Calculated properties

Os1 Pd4 Ru2 in C2/m, No. 12 was studied in LDA (remark: doubtful: it includes the strain energy of another functional's geometry), where its Os$_{3}$Pd$_{4}$–Ru$_{3}$Pd$_{4}$ mixing energy (C2/m endmembers as reference) equals -8.114 meV per atom.